Computed values

crystal  symmetry  measured  theory  result
Nb2V4O13  #8  -  r2SCAN meta-GGA  average volume per atom 12.3 Å3/atom
Al2(CN2)3  #12  -  r²SCAN+rVV10  average volume per atom 10.5 Å3/atom
Rb3LiO2  P42/mnm  -  r2SCAN meta-GGA  ρ 3.49 g/cc; formation energy with respect to competing phases 52 meV atom⁻¹; cohesive energy (E_coh) 2.82 eV/atom
CoIr3  #221  -  r2SCAN meta-GGA  largest atomic magnetic moment 2.04 μ_B; μ_0M_s 0.00 T; modulus of the electron spin polarization P(EF) 0.0 %; E(lowest non-FM order) − E(FM) -55.5 meV per magnetic atom
matlockite lead chlorofluoride  -  -  r2SCAN meta-GGA  total magnetic moment per atom 0.00 μB/atom
Na3BN2  #14  -  r2SCAN meta-GGA  total magnetic moment per atom 0.00 μB/atom
Fr2TiF6  Fm-3m  -  HSE06 hybrid DFT  total magnetic moment per atom 0.00 μB/atom
Ra2Cu3O4Br2  #139  -  r2SCAN meta-GGA  ρ 5.91 g/cc; formation energy with respect to competing phases 2 meV atom⁻¹; cohesive energy (E_coh) 4.20 eV/atom; electronic density of states at the Fermi level N(EF) 0.15 per eV per atom
AgFeCl5  #12  -  r²SCAN+rVV10  ρ 2.76 g/cc; formation energy with respect to competing phases 42 meV atom⁻¹; cohesive energy (E_coh) 2.95 eV/atom
NbSiO4  I41/amd  -  r2SCAN meta-GGA  compression modulus 218 GPa
MnCoAs  #194  -  r2SCAN meta-GGA  formation energy from the elements -0.14 eV/atom
FeSeS  Pmn21  -  r2SCAN meta-GGA  total magnetic moment per atom 0.00 μB/atom
Ga2S3 (gallium(III) sulfide)  #160  -  DD-r²SCANH with spin-orbit coupling  DD-r2SCANH minimum direct gap minus fundamental gap 0.33 eV
CuBr  Pm-3m  -  r²SCAN+D4  total magnetic moment per atom 0.00 μB/atom
V2O5  C2221  V2O5 (Pmmn): formation enthalpy -373 kcal/mol, or -2.31 eV/atom (298 K)  r2SCAN meta-GGA  formation energy from the elements -2.35 eV/atom
Na2MnO2  #2  -  r2SCAN meta-GGA  average volume per atom 13.7 Å3/atom